antipolar orthorhombic (Pbca) ZrO2 with Si on 6.25% of the cation sites and Sn on 6.25% of the cation sites, stress-free, one quasi-random Zr28Si2Sn2O64 cell by LDA (remark: not checked against measurements; the monoclinic phase is strongly distorted; a more distorted form of the stress-free monoclinic phase is lower) → energy difference from the monoclinic phase, E − E_monoclinic 44.3 meV per formula unit
one Cs atom on free-standing monolayer 1H-WSe2 with a vacancy of one W and three of its Se neighbours (cut from the upper face), at the transition state for passing through by r2SCAN+rVV10 (remark: the saddle is unconfirmed) → height relative to the layer mid-plane (negative below) -0.80 Å, net Bader charge of Cs 0.65 e, Hirshfeld-partitioned spin magnetization on Cs 0.01 Bohr magnetons, net spin moment 1 Bohr magnetons, shortest cesium–selenium distance 3.02 Å, shortest cesium–tungsten distance 3.20 Å
ruthenium aluminide (space group Pm-3m), interstitial C paired with interstitial H, CsCl type structure, 108-site supercell, 1.99 Å apart, sharing 3 host neighbours, C beside 2 Al and 4 Ru, H beside 2 Al and 2 Ru by r2SCAN (remark: not checked against measurements) → binding energy (positive for attraction) -0.699 eV
a-InGaZnO4 surface at a coverage of 6.9 OH/nm², band of the bend of OH bonded to Al and In (one mode per cell) at the reacting site before the step O-H* + O-AlMe2* → (O)2AlMe* + CH4 (earlier: AlMe3 monomer binds at O-H and loses Me as CH4), 1.2 nm² cell by PBEsol (remark: such values missed their lab check in r2SCAN+rVV10; one small patch, and a learned potential made the glass) → wave number (harmonic) 784 cm-1
bare InAs(110), reaction PH3(g) → PH2* + H* (dissociative adsorption; PH2 goes to the In atom and H to the As atom) at two bonded surface atoms (bare In and bare As), 1.57 nm² cell by HSE06-D3(BJ)//r2SCAN+rVV10 (remark: r2SCAN+rVV10 missed its lab check on barriers) → activation energy with respect to the adsorbed reactant 1.44 eV, transition state energy with respect to the isolated reactants 0.62 eV, energy barrier of the reverse step 1.22 eV
a-InGaO (In:Ga = 1:5), O atom (bonded to 1 In and 3 Ga; 2.41 Å from the defect) at interstitial H (charge -1; as a hydroxyl; nearest metals Ga at 2.5 Å, In at 2.7 Å, Ga at 2.7 Å, Ga at 2.9 Å and Ga at 2.9 Å) by HSE06 on r2SCAN geometries (remark: such values missed their lab check; a learned potential made the glass; metals trap two of the electrons, and in HSE06 such forms are almost never as stable as charge +1; the sign means little, as η is near 1) → ¹⁷O quadrupole coupling C_Q (eQV_zz/h) -2.07 MHz
disilicon dinitride oxide (space group Cmc2_1), oxygen on the nitrogen site (O_N), net spin 1 μB at charge -2 and 0 μB at charge -3 by HSE06 (remark: one charge is never the lowest (negative U)) → triple acceptor level (2-/3-) above E_v 5.97 eV, triple acceptor level (2-/3-) below E_c 0.63 eV
bare m-HfO2(-111) surface, F atom (bonded to 3 Hf of the surface) of reacted ClF3 (split into ClF (on O) and 2 × F (on Hf)), coverage 0.76 per nm² by HSE06 ΔSCF on r2SCAN+rVV10 geometries (remark: not checked against measurements; other products may be lower) → core-level F 1s binding-energy shift relative to F bonded to Cl in gaseous ClF3, a mean over 3 such atoms -2.43 eV
bixbyite indium oxide, substitutional cadmium impurity at the indium site (Cd_In), C2-symmetric In site, charge -1, no free-carrier scattering by HSE06 (partly with r2SCAN force constants) + T-matrix and Boltzmann transport (remark: the same calculation in r2SCAN missed its lab check on dopants that give free carriers; the defect's scattering is probably a little low) → lattice thermal conductivity at 300 K for a defect concentration of 1 × 10¹⁷ cm⁻³ 12.8 W/mK, phonon heat conductivity for 1 × 10¹⁸ defects per cubic centimetre at 300 K 12.8 W/mK, k_L (300 K, defect conc. 1e19 cm⁻³) 12.7 W/mK, k_ph (300 K, defect conc. 1e20 cm⁻³) 12.3 W/mK, phonon thermal conductivity at 300 K and a defect density of 1 × 10²¹ cm⁻³ 10.2 W/mK
SiH3SiHSiH3* on Mo3Si(110) (Si-terminated) with 8.9 Cl per nm² pre-adsorbed, 1.35 nm² cell by optB88-vdW//rev-vdW-DF2 (remark: the same calculation in rev-vdW-DF2 missed its lab check on clean surfaces; the layer rearranges into a higher form than its reference, and a lower one may exist; an adsorbate has partly split) → shift in adsorption energy vs. the clean surface (positive if weaker) 2.42 eV
β-gallium oxide, iron–sulfur defect pair (Fe_Ga–S_O), charge 0, spin 5/2, on the O site with 3 Ga at a mean 1.91 Å and the Ga site with 6 O at a mean 2.00 Å, about C1 symmetry, nucleus: Ga with 4 O at 1.83 to 1.86 Å, 3.35 Å from the atom with the most spin by r2SCAN on HSE06 geometries (remark: the isotropic part lacks core polarization; in a test radical the isotropic part was over 25% off the all-electron value) → ⁶⁹Ga isotropic hyperfine coupling 7.57 MHz, anisotropic part (A∥ − a_iso)/2 of the ⁶⁹Ga hyperfine interaction 0.74 MHz
gaseous GaCl2(hmds), name: (bis(trimethylsilyl)amido)dichlorogallium by binary-encounter-Bethe (BEB) theory on Hartree-Fock orbitals with an ωB97M-V threshold (remark: this method missed its lab check) → peak total electron-impact ionisation cross-section 32.7 Å²
OsAl (space group Pm-3m), free-standing 0.42 nm thick (110) film, 2 atomic layers, 300 K, current along [1-10] by PBEsol on rescaled r2SCAN geometries (remark: not checked against measurements) → ballistic conductance per unit width G/W 7.09 G₀/nm, ballistic electrical conductance divided by cross-section area 1.30 ×10¹⁵ S/m², conductance per unit cross section relative to bulk in the ballistic limit 0.947, ratio of electrical conductivity to that of the bulk for a common constant relaxation time 0.528
ferroelectric lithium tantalate, substitutional vanadium impurity at the tantalum site, in the growth that favours it most, with chemical potentials relative to the elements of -6.2 eV for V and -8.15 eV for Ta by r2SCAN with HSE06 band edges (remark: not checked against measurements) → formation energy E_f of the defect with charge +4 for a Fermi level at the top of the valence band -3.52 eV, formation energy E_f of the defect with charge +3 for a Fermi level at the top of the valence band -2.70 eV, formation energy E_f of the defect with charge +2 for a Fermi level at the top of the valence band -1.61 eV, formation energy E_f of the defect with charge 0 for a Fermi level at the top of the valence band 0.67 eV, formation energy E_f of the defect with charge -1 for a Fermi level at the top of the valence band 3.99 eV, formation energy E_f of the defect with charge -2 for a Fermi level at the top of the valence band 7.71 eV
SiO2(101) (α-cristobalite, 4.9 single silanols/nm²), band of the bend of CH bonded to two C and Hf (the 6th highest in wavenumber of 6 such; 6 modes per cell) at the reacting site before the step O-Hf(C5H5)2Cl* + H2O → O-Hf(C5H5)2(OH)* + HCl (earlier: HfCp2Cl2 binds at O-H and loses Cl as HCl), 1.6 nm² cell by PBEsol (remark: such values missed their lab check in r2SCAN+rVV10) → intensity-weighted mean harmonic frequency 812 cm-1
Si–O bond cleavage in the aluminum silicate cluster model SiF3–OAl(OH)2(H2O) by F⁻ in aqueous solution, 3 further explicit waters, etchant at 1 mol/L, associative path by ωB97M-V/C-PCM//B3LYP-D4 (remark: this method missed its lab check; includes the metal's uptake of water; the metal may hold too few waters; forms with a further bridge, which can be much lower, were left out) → Gibbs energy of the third reaction intermediate (adduct) minus the summed Gibbs energies of the individual reactants at 25 °C -46.1 kJ/mol, relative Gibbs energy of intermediate 4 (adduct, 25 °C, separated reactants taken as zero) -35.3 kJ/mol, Gibbs energy at 25 °C of the fifth transition state, in which the silicon–oxygen bond breaks, measured from the separate reactants -14.5 kJ/mol, free energy of the product complex with respect to the isolated reactants at 25 °C -30.1 kJ/mol